Computed values

MnRhAs (space group P6_3mc, #186), neutral Mn on the Rh site (Mn_{Rh}), supercell size: 36 atoms, reference: pure elements / PBEsol (remark: doubtful) / defect formation energy: 0.60 eV
La2Ag3InAl4 (space group P-4m2, #115), neutral Ag on the La site (Ag_{La}), supercell size: 30 atoms, reference: pure elements / HSE06 (remark: doubtful: it includes the strain energy of another functional's geometry) / defect formation energy: 3.67 eV
Pd5Al2 (space group P-1, #2), neutral missing Pd atom (v_{Pd}) (13-fold site), 28-atom supercell, Al-rich conditions / r²SCAN / defect formation energy: 0.70 eV
Ti4BiN2S (space group P-6m2, #187), neutral Ti on the Bi site (Ti_{Bi}), supercell size: 32 atoms, reference: pure elements / LDA (remark: doubtful: it includes the strain energy of another functional's geometry) / defect formation energy: 0.50 eV
Ta5Nb7 (space group Cmmm, #65), neutral missing Ta atom (v_{Ta}) (site 1 of 3), 24-atom supercell, Nb-rich conditions / LDA (remark: doubtful: it includes the strain energy of another functional's geometry) / defect formation energy: 3.51 eV
HfNi4Si2 (space group P4_2/mnm, #136), neutral Hf on the Ni site (Hf_{Ni}), supercell size: 28 atoms, reference: pure elements / AM05 (remark: doubtful: it includes the strain energy of another functional's geometry) / defect formation energy: 0.94 eV
Pt6PdNi8 (space group C2/m, #12), neutral Ni on the Pt site (Ni_{Pt}) (site 1 of 2), supercell size: 30 atoms, reference: pure elements / PBEsol / defect formation energy: 0.25 eV
CsCuBr3 (space group I4/mmm), neutral Br vacancy (site 2 of 2), 30-atom cell, from the pure elements / GAM (remark: doubtful: it includes the strain energy of another functional's geometry) / defect formation energy: 0.30 eV
BaAu3Bi3 (space group P6_3/m, #176), neutral missing Au atom (v_{Au}), supercell size: 28 atoms, reference: pure elements / HSE06 (remark: doubtful: it includes the strain energy of another functional's geometry) / defect formation energy: 0.72 eV
Ba3Ti2MnO9 (space group P-3m1), neutral O vacancy (next to 2 Ti), 45-atom cell, from the pure elements / r2SCAN+rVV10 / defect formation energy: 3.98 eV
Hf2RuZn (space group P4/mmm, #123), neutral missing Ru atom (v_{Ru}), supercell size: 32 atoms, reference: pure elements / SevenNet-l3i5 (machine-learned potential) / defect formation energy: 2.55 eV
CaLu2Po4 (space group P2/m, #10), neutral missing Po atom (v_{Po}) (5-fold site), supercell size: 28 atoms, reference: pure elements / r2SCAN+SOC (remark: doubtful: it includes the strain energy of another functional's geometry) / defect formation energy: 3.56 eV
K2SnZrSe4 (space group P2/m, #10), neutral Se interstitial (Se_{i}), supercell size: 32 atoms, reference: pure elements / r²SCAN / defect formation energy: 1.08 eV
ordered Hf0.5Zr0.5V2 (space group F-43m, #216), neutral vanadium on the Zr site, supercell size: 24 atoms, reference: pure elements / rVV10 (remark: doubtful: it includes the strain energy of another functional's geometry) / defect formation energy: 0.25 eV
Cd3Hg3S5Se (space group P1, #1), neutral missing Cd atom (v_{Cd}) (site 3 of 3), supercell size: 36 atoms, reference: pure elements / r²SCAN / defect formation energy: 4.05 eV
Pt2Pd5 (space group C2/m, #12), neutral missing Pd atom (v_{Pd}) (next to 9 Pd and 3 Pt), 28-atom supercell, Pd-rich conditions / PET-OMAD-S (machine-learned potential) / defect formation energy: 1.42 eV